Computed values

an isolated pair of neutral P and W atoms, lowest electronic state found, spin-unrestricted / scalar-relativistic r²SCAN / number of unpaired electrons (n_α − n_β) at r = 0.6 Å: 1 / number of unpaired electrons (n_α − n_β) at r = 0.7 Å: 1 / number of unpaired electrons (n_α − n_β) at r = 0.8 Å: 1 / number of unpaired electrons (n_α − n_β) at r = 0.9 Å: 1 / number of unpaired electrons (n_α − n_β) at r = 1 Å: 1 / number of unpaired electrons (n_α − n_β) at r = 1.1 Å: 1